| Compound | System | Method | Remark | Result |
|---|---|---|---|---|
| ligand redistribution ReF6(g) + SiH2Cl2(g) → ReClF5(g) + SiH2ClF(g) | - | ωB97M-V//ωB97X-D3(BJ) | not checked against measurements; strong spin-orbit coupling is left out | ΔH_rxn at 298 K -32.4 kJ/mol; ΔG of reaction at 100 °C and 1 bar -37.4 kJ/mol; ΔG of reaction at 200 °C and 1 bar -38.5 kJ/mol; ΔG of reaction at 300 °C and 1 bar -39.5 kJ/mol; ΔG of reaction at 400 °C and 1 bar -40.5 kJ/mol |
| rearranged form of amorphous InGaZnO4 with OH, then modified (added HF: 0.9 per nm²) | recoil ejection of F from the surface, kick along the outward normal to the F atom, which has 1 F-Ga bond to the surface and lies 0.22 Å below the highest atom, 1.16 nm² cell at 0 K, one trajectory after a recoil of 5.699 eV | r2SCAN molecular dynamics | the fragment may still share charge with the slab where its flight was stopped; a learned potential made the glass | local magnetic moment in the atomic spheres of the F at 7.27 fs 0.00 μ_B; local magnetic moment in the atomic spheres of the F at 15.44 fs 0.00 μ_B; local magnetic moment in the atomic spheres of the F at 24.42 fs 0.00 μ_B; local magnetic moment in the atomic spheres of the F at 33.42 fs 0.00 μ_B; local magnetic moment in the atomic spheres of the F at 45.42 fs 0.28 μ_B; local magnetic moment in the atomic spheres of the F at 57.42 fs 0.36 μ_B |
| otherwise H-covered Ge(001) with a (2×1) reconstruction | reaction Ga(CH3)3(g) → Ga(CH3)2* + CH3* (dissociative adsorption; Ga(CH3)2 goes to the Ge atom and CH3 to the Sn atom) at neighbouring atoms of two dimers in one row (bare Ge and bare Sn), 2.56 nm² simulation cell | rev-vdW-DF2//r2SCAN+rVV10 | not checked against measurements | adsorption energy before reaction (negative if bound) -0.54 eV; energy of the product relative to the separated reactants -1.52 eV |
| a rearranged form of hydroxylated tetragonal SrTiO3(001), SrO-ended, with OH that bridge two Sr and lattice OH, after replacing 5.0 OH per nm² by Cl | 1.21 nm² cell | r2SCAN+rVV10 | a rebuilt layer, which a real surface needn't reach; from a provisional projection | mean pre-modification ICOHP of the unbroken back bonds to O for a lifted surface Sr atom that binds 4 added Cl -0.95 eV; bond-averaged ICOHP after modification between a lifted surface Sr bound to 4 added Cl and the O neighbours to which it is still back-bonded -1.13 eV |